| Crystal | Case | Theory | Remark | Log10 of the reaction probability per collision from the gas (300 °C, if the layer doesn't block it) |
|---|---|---|---|---|
| the reaction Al(CH3)3* → Al(CH3)2* + CH3* on Mo(110) precovered with 10.7 F per nm² | 1.12 nm² cell | harmonic transition-state theory on optB88-vdW//rev-vdW-DF2 | the same calculation in rev-vdW-DF2 missed its lab check on clean surfaces' barriers; the layer has a lower arrangement that the search missed; the saddle has no imaginary mode on a rigid slab; the layer rearranges into a higher form than its reference, and a lower one may exist; may be too fast, as any rise to the separated fragments isn't counted | 0.0 |